Calculated properties

Task: estimate the DFT (PBE) result for GeSiO₄ in Cc.
Answer: CBM effective mass 0.57 m0

Task: estimate the DFT (LDA) result for SnGe2Si3N8 in Pm (at 5 GPa).
Answer: CBM effective mass 0.42 m0

Q: What does DFT (PBE) give for Li₃Te₄TaO₁₂ in P1 (-2.25% biaxial strain in the (001) plane)?
A: The CBM effective mass is 1.31 m0.

Q: What does DFT (PBE) give for BaSrZr₂O₆ in Cmcm (-1.6% biaxial strain in the (001) plane)?
A: The CBM effective mass is 0.59 m0.